Simulation summary

DFT (r2SCAN) predicts that the Σ3 (441)_1/(225)_2 ATGB (rotation axis [1-10]) in diamond-cubic Si (remark: not checked against measurements) has a separation energy of 2.97 J/m².
a mean-field microkinetic model on RPBE//rev-vdW-DF2 (worse than guessing on published processes) predicts that Ru deposition on an Ru(0001) substrate by thermal ALD with sequential exposures to Ru(PF3)5 and then O3 (doses: 10 Pa for 2 s then 100 Pa for 10 s, with 5 s purges) (remark: this model missed its lab check; no growth of Ru, with solid RuO2 favoured; that may be false, as this functional puts deposition too far uphill) has a net Ru deposition per ALD cycle at 100 °C of 0.00 atoms/nm², a net Ru deposition per ALD cycle at 200 °C of 0.00 atoms/nm² and a net Ru deposition per ALD cycle at 300 °C of 0.00 atoms/nm².
r²SCAN+rVV10 gives the etch step (*O)2SiF2 + HF(g) + NH3(g) → (*O)SiF3 + *OH + NH3(g) (HF breaking the Si-O back bond, with NH3 as the proton's relay; once the site has reacted with 1 HF) on amorphous SiO2 surface with an OH density of 4.1 nm⁻² (1.45 nm² cell, Si site starting with 1.57 and 1.58 Å bonds to F and 1.59 and 1.61 Å bonds to O) (remark: not checked against measurements; one patch of a glass that a learned potential made; one site of one small amorphous model; the surface is metastable, as it has a lower form) a combined adsorption energy of the two reactant molecules before reaction (negative = exothermic) of -1.84 eV, a ΔE (separated reactants → separated products) of -0.66 eV, an energy of reaction from the isolated reactants to the adsorbed products, without desorption of -1.27 eV and an E_des of the gaseous product of 0.61 eV.
DFT (r2SCAN) gives a Ga atom (bonded to 4 O at 1.84 to 1.98 Å) in amorphous InGaZnO4 (cooled at 3 K/ps) (defect-free, quenched sample 7) (remark: such values missed their lab check; a learned potential made the glass) a ⁷¹Ga NMR quadrupolar coupling parameter C_Q of 15.3 MHz and an EFG asymmetry parameter η of 0.76.
DD-PBE0 on HSE06 geometries gives La on Al's site in α-Al2O3 (space group R-3c) (charge +1, spin 1/2, about C1 symmetry, nucleus: Al with 6 O at 1.78 to 2.05 Å, 2.01 Å from the atom with the most spin) (remark: the isotropic part lacks core polarization) a ²⁷Al Fermi contact coupling A_iso of -13.1 MHz and an axial part b of the aluminum-27 hyperfine interaction (A∥ = A_iso + 2b) of 0.59 MHz.
DFT (r2SCAN) gives Cd_Si in beta-silicon carbide (in the q = -2 charge state) an isotropic on-site force constant of Cd of 15.9 eV/Å².
harmonic transition-state theory on RPBE//rev-vdW-DF2 gives the reaction Mo(N(CH3)2)2* → Mo(CH3NCH2)(N(CH3)2)* + H* on Mo(110) a decadic logarithm of the forward rate coefficient in s⁻¹ at 200 °C of 3.3, a decadic logarithm of the forward rate coefficient in s⁻¹ at 300 °C of 4.9, a decadic logarithm of the forward rate coefficient in s⁻¹ at 400 °C of 6.0 and a log10 of the reverse rate constant in s⁻¹ at 300 °C, per site at unit coverages of -0.8.
RPBE//r²SCAN+rVV10 predicts that the reaction Zr* + 4 F* + SiH4(g) → Zr vacancy + ZrHF3(g) + SiH3F(g) at a top Zr atom (originally bonded to already come out onto the surface, 6.4 Å from its site, and has 6 F) on m-ZrO2(-111) fluorinated to 18.0 F per nm² (surface: rebuilt, cell area: 1.33 nm²) (remark: r2SCAN+rVV10 missed its lab check on which materials etch; the surface has many rebuilt forms, and lower ones may exist; the surface is metastable, as it has a lower form) has a ΔE_rxn per atom removed (overall reaction) of 2.03 eV.
r²SCAN+rVV10 predicts that a free-standing (100) film of 8 cation layers cut from tetragonal (P42/nmc) HfO2 (indexed on a 3.6 × 3.6 × 5.2 Å cell, with 1 × (3 O replaced by 2 N) on each face per 37 Å² cell) (remark: not checked against measurements; it may have no barrier to the lower form; only metastable) has a ⟨d_bond⟩ in cation layer 1 from the surface (both faces averaged) of 2.048 Å, a ⟨d_bond⟩ in cation layer 2 from the surface (both faces averaged) of 2.113 Å, a ⟨d_bond⟩ in cation layer 3 from the surface (both faces averaged) of 2.176 Å and a ⟨d_bond⟩ in cation layer 4 from the surface (both faces averaged) of 2.147 Å.
one-shot HSE06 on r²SCAN+rVV10 orbitals and geometries gives a free-standing (111) film of 5 cation layers cut from monoclinic (P21/c) Hf0.5Zr0.5O2 (Hf and Zr in alternate planes, with 1 × (O replaced by 2 Cl) on each face per 49 Å² cell) (remark: not checked against measurements; the k-mesh can miss a band edge) an EA (bulk band edge, mean of both faces) of 3.60 eV.
DFT (r2SCAN) gives a Ga atom (bonded to 4 O; to 5 O without the defect; 2.18 Å from the defect) at an O vacancy (charge 0; the missing O was bonded to 3 Ga; nearest metals Ga at 1.5 Å, Ga at 1.6 Å, Ga at 2.2 Å, Ga at 3.4 Å and Ga at 3.7 Å) in amorphous Ga-Zn-O with Ga:Zn = 5:1 (remark: such values missed their lab check; a learned potential made the glass) a ⁷¹Ga NMR quadrupolar coupling parameter C_Q of 22.3 MHz and an EFG asymmetry parameter η of 0.72.
DFT (r2SCAN) predicts that a Ga atom (bonded to 5 O; 3.06 Å from the defect) at an O vacancy holding one H (charge +1; as H on metal; the missing O was bonded to 3 In and 1 Ga; nearest metals Ga at 1.9 Å, In at 2.2 Å, In at 2.5 Å, In at 2.8 Å and In at 3.2 Å) in amorphous In-Ga-O with In:Ga = 1:1 (remark: not checked against measurements; a learned potential made the glass; without the cell's charged background, about 0.2 eV higher per unit of positive charge; with the core hole its sign may differ) has a Ga 1s binding energy shift in the initial-state approximation, relative to the Ga mean in the pristine film of 0.02 eV and a defect-induced initial-state shift in the Ga 1s binding energy of the same atom of 0.06 eV.
DFT (r2SCAN) predicts that an extra Ca atom in OSG (SiCOH) with a CH3:Si ratio of 1:3 (q = +2, ensemble mean over amorphous models, lowest-energy site in each) (remark: the glass is a bond-switching model) has a QTAIM charge of Ca of 1.69 e and a spin moment of the whole cell (N↑ − N↓) of 0 Bohr magnetons.